First-principles data

Crystal, Symmetry, System, Functional, Remark, Electron effective mass [m₀]
sodium orthoantimonate (Na3SbO4), "I-43m, #217", -, revTPSS, -, 0.38
GaNbC2, "P63mc, #186", -, r²SCAN, -, 0.47
SrBiCuS3, "Cmcm, #63", -, LDA, doubtful, 0.33
BaSr2Ti3O9, "P-3m1, #164", "+1% biaxial strain in the (0001) plane, other dimensions held", r²SCAN, doubtful: the result may have an error that comes from the set-up or the analysis, 0.63